chalcopyrite ZGP [I4̄2d, tetragonal], Cr dopant on a Zn site (CrZn), 1 in 8
functional: r²SCAN
substitution energy: 1.06 eV

titanium palladium germanide (Ti₂Pd₉Ge) [P4/mmm, tetragonal], neutral Ge antisite on the Ti site (GeTi), 48-atom cell, from the pure elements
functional: r²SCAN
defect formation energy: 0.94 eV

intermetallic Co₅Pt₄ [I4/mmm, tetragonal], (100) slab, 7.8 Å film
functional: GGA-PBEsol
net moment: 1.21 μB/atom

CuGaSi2O6 [R3]
functional: r²SCAN
computed widest gap near the Fermi level: 1.080 eV
computed gap between filled and empty levels: 0.768 eV

NbS2H, Se substituting for S in a sheet, 1 in 18
functional: HSE06
lattice constant a: 3.315 Å
height between the outermost atoms: 3.418 Å
mean distance from the doped site to its 6 nearest neighbours: 2.609 Å
change in area per atom: 0.286 %

intermetallic Au₃Ag₇Sn [P3m1, trigonal], neutral Ag antisite on the Au site (AgAu), 33-atom cell, from the pure elements
functional: r²SCAN
defect formation energy: 0.09 eV

Hf2TiInC [P2/m], Ga substituting for In, 1 in 6
functional: PET-OMat-S (machine-learned potential)
substitution energy: -0.31 eV

Nb2WSe2S4 [Cm]
functional: N12
computed band gap: 0.00 eV

Ba3SrZr2S4Te4 [Amm2]
functional: r²SCAN
energy of mixing from Ba2ZrS2Te2 and Sr2ZrS2Te2 in the I4/mmm structure: 2.740 meV/atom

NbW₃S₇Te [P3m1, trigonal], neutral native Nb interstitial (Nbᵢ), 36-atom cell
functional: rVV10
density of states within about 0.4 eV of the Fermi level: 0.397 states/eV per atom

Ba2CaPt7B2 [C2/m], neutral B vacancy, 36-atom cell, from the pure elements
functional: rev-vdW-DF2
remark: doubtful: it includes the strain energy of another functional's geometry
defect formation energy: 1.19 eV

ordered In₀.₆₂₅Ga₀.₃₇₅Se₀.₈₇₅S₀.₁₂₅ [P1, triclinic], neutral native In interstitial (Inᵢ), 32-atom cell
functional: r²SCAN+D3(BJ)
largest shift of a host atom: 0.330 Å

ZnHgSe2 [Cm]
functional: vdW-DF2
transverse speed of sound in a polycrystal: 1.529 km/s
elastic Debye temperature: 165.0 K

intermetallic Co₂AgNi₆Cu₆ [Fmm2, orthorhombic]
functional: MACE-MPA-0 (machine-learned potential)
shear modulus (Hill average): 63.90 GPa
Young's modulus (Hill average): 169.0 GPa
highest zone-centre vibration of the computed cell: 254.5 cm⁻¹
energy of mixing from CoNi2Cu2 and AgNi2Cu2 in the I4mm structure: 22.71 meV/atom
Poisson's ratio (Hill average): 0.322
longitudinal speed of sound in a polycrystal: 5.209 km/s

cesium barium iodide (Cs₂BaI₄) [C2/m, monoclinic], (010) slab, 12.7 Å film
functional: r²SCAN+D4
remark: doubtful: it includes the strain energy of another functional's geometry
surface energy: 0.26 J/m2

intermetallic CoNi₃Cu₄ [R3m, rhombohedral], (112̄0) slab, 3.7 Å film
functional: GGA-PBEsol
net moment: 0.48 μB/atom